compound	space group	system	method	remark	result	experiment
eta2-AlCu	-	substitutional indium impurity at the aluminum site (next to 5 Al and 6 Cu), 1/15 substitution	r2SCAN	-	electronic density of states near the Fermi level (within about 0.4 eV) 0.189 states/eV per atom	-
AlB2-type HfB2	-	substitutional magnesium impurity at the hafnium site, 25% Mg substitution	revPBE	-	electronic density of states near the Fermi level (within about 0.4 eV) 0.151 states/eV per atom	-
CoNi3Si8	Cmmm	-	PBE	-	electronic density of states near the Fermi level (within about 0.4 eV) 0.207 states/eV per atom	-
Zr2AlN MAX phase	-	neutral aluminum vacancy defect, 32-atom supercell	optB88-vdW	-	electronic density of states near the Fermi level (within about 0.4 eV) 0.480 states/eV per atom	-
Hf4TiN5	R-3m	-	MS2	-	electronic density of states near the Fermi level (within about 0.4 eV) 0.337 states/eV per atom	-
ZnGeS3	-	two-dimensional crystal	PBEsol	-	electronic density of states near the Fermi level (within about 0.4 eV) 0.270 states/eV per atom	-
HfWN2	P-6m2	neutral tungsten antisite on the hafnium site, 36-atom supercell	PBE	-	electronic density of states near the Fermi level (within about 0.4 eV) 0.338 states/eV per atom	-
MnSe2	Pa-3	-	r2SCAN	not the ground state	electronic density of states near the Fermi level (within about 0.4 eV) 0.530 states/eV per atom; spin polarization P close to the Fermi level -7.00 %; largest local magnetic moment (spin contribution) 3.161 μB	MnSe2 (cubic, Pa-3): ordered moment = 5 μB (for Mn, 4.2 K)
InAlPSb	P3m1	substitutional magnesium impurity at the indium site, 25% Mg substitution	PBEsol	-	electronic density of states near the Fermi level (within about 0.4 eV) 0.151 states/eV per atom	-
Mg2PtSi	P6_3/mmc	substitutional nickel impurity at the platinum site, 1/8 substitution	LDA	-	electronic density of states near the Fermi level (within about 0.4 eV) 0.237 states/eV per atom	-
MoReS2Te2	Imm2	-	r2SCAN+D3(BJ)-ATM	-	electronic density of states near the Fermi level (within about 0.4 eV) 0.386 states/eV per atom	-
NbSiC2	P6_3mc	substitutional tantalum impurity at the niobium site, 1/8 substitution	rVV10	-	electronic density of states near the Fermi level (within about 0.4 eV) 0.397 states/eV per atom	-
Pt3Ni5Ge2Si2	P3m1	-	PBEsol	-	electronic density of states near the Fermi level (within about 0.4 eV) 0.428 states/eV per atom	-
Zr2AlC MAX phase	P63/mmc	neutral Zr-on-Al antisite, 32-atom cell	PBEsol	-	electronic density of states near the Fermi level (within about 0.4 eV) 0.481 states/eV per atom	-
TaZrS4	P2/m	neutral sulfur vacancy defect (next to 1 Ta and 2 Zr), 24-atom supercell	PBE+D3(BJ)	-	electronic density of states near the Fermi level (within about 0.4 eV) 0.458 states/eV per atom	-
WMo2VS8	Cm	neutral tungsten antisite on the molybdenum site (site 1 of 2), 24-atom supercell	optB88-vdW	-	electronic density of states near the Fermi level (within about 0.4 eV) 0.240 states/eV per atom	-
Heusler LiPd2Ge	Fm-3m	-	AM05	-	electronic density of states near the Fermi level (within about 0.4 eV) 0.449 states/eV per atom	-
Zr2InC MAX phase	P63/mmc	-	r2SCAN	-	electronic density of states near the Fermi level (within about 0.4 eV) 0.280 states/eV per atom	-
ordered PtS0.6Se1.4	P3m1	substitutional bismuth impurity at the selenium site (site 6 of 7), 1/21 substitution	rev-vdW-DF2	-	electronic density of states near the Fermi level (within about 0.4 eV) 0.280 states/eV per atom	-
ordered Si0.5Ge0.25Sn0.25	P3m1	-	PBEsol	-	electronic density of states near the Fermi level (within about 0.4 eV) 0.077 states/eV per atom	-
CoP3 skutterudite	-	substitutional zinc impurity at the cobalt site, 25% Zn substitution	LDA	doubtful	electronic density of states near the Fermi level (within about 0.4 eV) 0.250 states/eV per atom	-
ordered Ta0.4Nb0.6N	P-6m2	substitutional oxygen impurity at the nitrogen site (site 3 of 3), 20% O substitution	PBEsol	-	electronic density of states near the Fermi level (within about 0.4 eV) 0.281 states/eV per atom	-
TaMoS2Se2	P3m1	-	optB88-vdW	doubtful	electronic density of states near the Fermi level (within about 0.4 eV) 0.360 states/eV per atom	-
ZrAl3-type Pd3Tl	-	-	PBE	doubtful	electronic density of states near the Fermi level (within about 0.4 eV) 0.450 states/eV per atom	-
CoNiSi4	P4/mmm	substitutional copper impurity at the nickel site, 1/4 substitution	WC	-	electronic density of states near the Fermi level (within about 0.4 eV) 0.195 states/eV per atom	-
NbWTe2S2	-	two-dimensional crystal	LDA	doubtful	electronic density of states near the Fermi level (within about 0.4 eV) 0.504 states/eV per atom	-
CaCuP	P6_3/mmc	substitutional germanium impurity at the phosphorus site, 1/8 substitution	LDA	-	electronic density of states near the Fermi level (within about 0.4 eV) 0.155 states/eV per atom	-
W5MoN6	Pmm2	-	revPBE	-	electronic density of states near the Fermi level (within about 0.4 eV) 0.491 states/eV per atom	-
Mn2PtNi5	P4/mmm	-	MS2	-	electronic density of states near the Fermi level (within about 0.4 eV) 0.597 states/eV per atom; spin polarization P close to the Fermi level -3.54 %; largest local magnetic moment (spin contribution) 3.555 μB	-
ZrPt3Si4	Pm	neutral Pt vacancy (site 1 of 3), 32-atom cell	r2SCAN+D3(BJ)	-	electronic density of states near the Fermi level (within about 0.4 eV) 0.346 states/eV per atom	-
KTiPBr2	P-6m2	substitutional tin impurity at the phosphorus site, 1/7 substitution	r2SCAN	-	electronic density of states near the Fermi level (within about 0.4 eV) 0.163 states/eV per atom	-
Ti3VO8	C222	-	PBEsol	doubtful	electronic density of states near the Fermi level (within about 0.4 eV) 0.283 states/eV per atom; spin polarization P close to the Fermi level 85.08 %	-